DFT results

Q: What does r2SCAN give for CdUO4 (space group R-3m)?
A: The shear modulus G is 50 GPa and the Young's modulus E is 136 GPa.

Q: What does r2SCAN give for PdSr2C3 (space group No. 156)?
A: The frequency of the highest optical mode at q = 0 neglecting LO–TO splitting is 1412 cm-1, the wavenumber of the softest optical phonon is 31 cm-1 and the rms vibrational wavenumber is 681 cm-1.

Q: What does HSE06 give for CdSnSiO5 (space group C2/c)?
A: The mean atomic volume is 12.3 Å^3/atom.

Task: estimate the PBEsol, fully quasi-harmonic result for SrZr3N4 (space group R-3m).
Answer: average linear CTE at 300 K from full quasi-harmonic PBEsol calculations 7.9 ×10⁻⁶ K⁻¹

Task: estimate the r2SCAN+rVV10 result for Ca3H4Br2 (space group I4/mmm).
Answer: electron effective mass 0.85 m_e

Q: What does PBEsol, with HSE06's band energies give for sphalerite (ZnS)?
A: The momentum scattering time of holes is 24 fs, the hole mobility μ_h along the most favorable axis, calculated with full matrix elements is 48 cm²/(V s), the valence-band DOS mass m*_DOS based on HSE06 band energies is 1.47 m_e, the p-type weighted mobility μ_p(m_d*/m_0)^(3/2) is 85 cm²/(V s) and the proportion of the resistance to hole transport caused by acoustic modes is 10 %.

Task: estimate the r2SCAN+rVV10 result for NbTaO4 (space group No. 65).
Answer: mean atomic volume 11.7 Å^3/atom

Q: What does r2SCAN, harmonic give for gillardite (Cu3NiO6H6Cl2)?
A: The upper edge divided by lower edge of the lowest-frequency gap in the r2SCAN phonon spectrum (set to 1 without a gap) is 1.02, the maximum phonon frequency (r2SCAN) is 3540 cm-1 and the min. optical phonon freq. at Γ (DFT-r2SCAN, neg. if imag.) is 105 cm-1.

Q: What does at 0 K, r2SCAN+rVV10 give for LaLiGeS4 (space group No. 40)?
A: The largest clamped electro-optic coefficient is 3.85 pm/V, the max. n³r^S is 50.4 pm/V and the maximum clamped electro-optic figure of merit n³r/ε (ε along the field) is 4.30 pm/V.

Task: estimate the r2SCAN result for orthorhombic perovskite ScYO3.
Answer: bulk modulus 178 GPa

Q: What does PBEsol give for AlGaLi (space group No. 187)?
A: The magnetic moment is 0.00 μB/atom.

Q: What does r2SCAN give for VTi2CaNaSiO10 (space group No. 5)?
A: The static k value is 38.6.

Q: What does HSE06 give for MgMoN2 (space group P63/mmc)?
A: The calculated direct band gap is 2.38 eV.

Q: What does PBEsol give for CeZr2O6 (space group Pca21)?
A: The magnetic moment is 0.00 μB/atom.

Task: estimate the PBEsol, for the best-conducting or the mean polarisation result for Li3Mg2Pd3Ge3 (space group P3m1) (wavelength: 532, thickness: 10).
Answer: energy of the lowest-lying plasmon mode for the most conducting or the mean polarization 2.48 eV

Task: estimate the r2SCAN result for Na2W4O13 (space group C2).
Answer: formation energy per atom -2.33 eV per atom
In the lab, Na2W4O13 (P-1) shows a formation enthalpy of -4311 kJ/mol.

Q: What does evGW0 give for Ga3InSe6 (space group No. 1)?
A: The calculated bandgap is 2.39 eV.

Q: What does r2SCAN give for SrAl2Si2 (space group I4/mmm)?
A: The volumetric mass density is 3.08 g/cm3, the signed distance to the hull of all other phases (positive above) is 63 meV atom⁻¹, the cohesive energy E_c is 3.96 eV per atom and the density of states at the Fermi level is 0.14 per eV per atom.

Task: estimate the PBEsol result for BaSrGa4 (space group P6/mmm).
Answer: superconducting coherence length in the clean limit 407 nm, λ × mean-squared phonon energy 93 meV², superconducting gap variation over the Fermi surface 63 %, London penetration depth λ_L in the clean limit 76 nm and ω_log 10.5 meV

Q: What does Boltzmann equation in r2SCAN give for PtZrGe (space group No. 216) (temperature: 300)?
A: The orientationally averaged κ_lat at 300 K from r2SCAN is 14.2 W/mK.

Q: What does r2SCAN give for MgAgAlSb2 (space group P3m1)?
A: The magnetic moment is 0.00 μB/atom.

Task: estimate the r2SCAN+rVV10 result for CdHg2Te2I2 (space group No. 24).
Answer: formation energy per atom -0.39 eV per atom

Task: estimate the PBEsol result for Be3Pd4 (space group No. 123).
Answer: lowest principal resistivity ρ_min at 300 K (phonon scattering only) 4.99 μΩ·cm, ratio of the resistivity along the least conductive direction to that along the most conductive 1.03, phonon contribution to the electrical resistivity at 77 K (Ziman formula) 0.67 μΩ·cm, temperature coefficient of resistivity (TCR) due to electron-phonon scattering at 300 K 0.40 % per K, Drude transport lifetime τ_tr at T = 300 K 23.7 fs and DFT-PBEsol intraband plasma frequency 6.38 eV

Task: estimate the r2SCAN result for Nb2BaO6 (space group No. 165).
Answer: volumetric mass density 4.94 g/cm3 and cohesive energy E_c 6.66 eV per atom
When Nb2BaO6 (orthorhombic) is measured, the density is 5.44 g/cm³ (298 K).